- N_O point defect close to the interface of amorphous SiO2 on amorphous InGaZnO4, 1.3 Å into the amorphous InGaZnO4 from interface 1: HISS (remark: one site in one model; a metastable level in HSE06; includes a wider rearrangement of the stack; an unsure charge correction; its depth differs with its charge; the same calculation in HSE06 missed its lab check) transition level above valence band of amorphous InGaZnO4 (+7/+6) 2.17 eV, transition level above valence band of amorphous InGaZnO4 (+4/+3) 2.07 eV
- extra Cl atom at an interstitial site near the amorphous Al2O3/amorphous InGaZnO4 interface, 0.9 Å into the amorphous InGaZnO4 from interface 1, bonded to 1 Ga + 1 Zn at charge +1, bonded to 1 Ga + 1 Zn at charge -1: DFT (r2SCAN) (remark: one site in one model; the glass itself may hold the carrier; includes a wider rearrangement of the stack; involves a charge at which the stack's own anions bond to each other; the defect moves or rebonds away from this site; not converged with the cell's size; the same calculation in HSE06 missed its lab check) transition level above valence band of amorphous InGaZnO4 (+1/-1) 0.17 eV
- Mg on Ga's site near the interface of amorphous HfO2 on amorphous InGaZnO4, 3.1 Å into the amorphous InGaZnO4 from interface 1: HISS (remark: one site in one model; a metastable level in HSE06; includes a wider rearrangement of the stack; the same calculation in HSE06 missed its lab check) transition level above valence band of amorphous InGaZnO4 (0/-1) 1.51 eV